Computed values

formula; space group; system; theory; remark; result
Ag3B; P6_322, No. 182; -; OFR2; -; formation energy per atom 0.47 eV atom⁻¹
MgZn2O3; Immm, No. 71; -; PET-OMAD-S (machine-learned potential); -; cell volume per atom 9.6 Å^3/atom
CoAlO3; R-3, No. 148; lattice fixed to that of TiAlO3; LDA; -; calculated bandgap energy 0.76 eV
Sr5S4Se; C2/m, No. 12; -; PBEsol; -; "unit-cell edge length a 14.11 Å; lattice parameter b 4.252 Å; unit-cell edge length c 10.42 Å; crystallographic density Dx 3.939 g/cm³; average distance from each atom to its closest neighbor 2.983 Å; angle between the a and c axes of the conventional cell 119.5 deg"
LaRh2B2P; I4/mmm, No. 139; -; LDA; doubtful: it includes the strain energy of another functional's geometry; formation energy per atom -0.64 eV atom⁻¹
YGa2Si2; P-3m1; -; HSEsol+SOC; -; calculated bandgap energy 0.00 eV
AlB2As2Sb; P3m1, No. 156; -; HSE06; -; cell volume per atom 18.1 Å^3/atom
Cu2Ge3O8; C2/m; -; LDA+U+SOC; not the ground state; total magnetic moment per atom 0.15 μ_B/atom
BaPdO3; P6_3mc, No. 186; -; SevenNet-0 (machine-learned potential); -; compression modulus 51 GPa
CuPtSb; F-43m, No. 216; -; rSCAN; -; formation energy per atom -0.23 eV atom⁻¹
orthorhombic lanthanum indium oxide; Pnma, No. 62; -; PBEsol0; -; calculated bandgap energy 4.95 eV
BeCd2STe2; P6_3mc, No. 186; -; PET-OMat-S+D3(BJ) (machine-learned potential); without LO-TO splitting; highest-frequency Γ mode without LO–TO splitting 582 cm-1
VPtS3Te; P3m1, No. 156; -; SCAN; -; total magnetic moment per atom 0.22 μ_B/atom
Y2InC; R-3m, No. 166; -; PBEsol; doubtful: the average over energy may be far from the value at the Fermi level itself, and can even change the other way; near-Fermi-level density of states (DOS, window half-width ≈ 0.2 eV) 0.743 states/eV per atom
BeZnTe2; R3m, No. 160; under biaxial strain of +1.2% in the (0001) plane; r2SCAN; -; "strain energy per atom 2.585 meV per atom; mean in-plane stress σ∥ (positive = tensile) 1.544 GPa"
Ga6ScAlO12; R-3, No. 148; -; MACE-MPA-0 (machine-learned potential); -; compression modulus 181 GPa
TiSiO4; F-43m; -; WC; -; electron effective mass 3.59 m_e
PNS; I2_12_12_1, No. 24; -; DD-r2SCANH; -; calculated bandgap energy 4.34 eV
InAl4P3As2; Imm2, No. 44; under biaxial strain of -3.6% in the (001) plane; HSE06; -; "unit-cell edge length a 3.844 Å; lattice parameter b 19.21 Å; unit-cell edge length c 5.837 Å; crystallographic density Dx 3.588 g/cm³; average distance from each atom to its closest neighbor 2.372 Å; distance from aluminum to the closest atom in its first coordination shell 2.334 Å"
MoTeSe; Cm, No. 8; -; HSE06; -; calculated bandgap energy 1.31 eV
HfPtPd2; P4/mmm, No. 123; -; r2SCAN; without LO-TO splitting; highest-frequency Γ mode without LO–TO splitting 200 cm-1
AgAuSn; F-43m, No. 216; -; PET-MAD-S 1.6 (machine-learned potential); -; compression modulus 80 GPa
CaLiZrIn; F-43m; -; HSE06; -; cell volume per atom 23.9 Å^3/atom
YInSTe; R3m, No. 160; -; M06; -; calculated direct band gap 3.324 eV